| Crystal | Space group | Case | Theory | Calculated minimum vertical band gap [eV] | measured |
|---|---|---|---|---|---|
| cubic diamond (carbon) | - | (111) surface plane, 10.3 Å thick hydrogen-passivated film | HSE06@PBE | 3.457 | bulk C (diamond, Fd-3m): smallest direct gap 7.3 eV |
| ordered Cs$_{0.5}$K$_{0.5}$Br | P$\bar{3}$m1 | (11$\bar{2}$0) surface plane, 4.7 Å thick | PBEsol | 4.425 | - |
| Cs2YAgF6 | Fm-3m | (110) surface, 6.6 Å film | PBE | 3.222 | - |
| ordered Sn$_{0.5}$Ge$_{0.5}$Se | Pmc2$_{1}$ | two-dimensional (2D) nanosheet, 1 layer thick | PBE0@PBE | 2.179 | - |